Simulation summary

UPt in #63; r²SCAN; formation energy -0.84 eV atom⁻¹
Ba3Bi6MgSe13 in #11; r2SCAN+rVV10; formation energy -1.08 eV atom⁻¹